Cl-terminated Si$_{0.5}$Ge$_{0.5}$(100)-(2×1) with one Cl per dimer atom, etch step (*Ge)GeCl3 + HCl(g) → *GeH + GeCl4(g) (HCl breaking the last Ge-Ge back bond; once the site has reacted with 2 Cl2), initial-state bond distances at the Ge site: 2.17, 2.17 and 2.18 Å to Cl, 2.57 Å to another Ge, with the 2.57 Å bond breaking, surface cell of 1.22 nm²
functional: HSE06-D3(BJ)//r2SCAN+rVV10
remark: not checked against measurements; includes the strain of a crowded layer; one random arrangement of the alloy
ΔE$_{ads}$ prior to reaction (< 0 when bound): -0.22 eV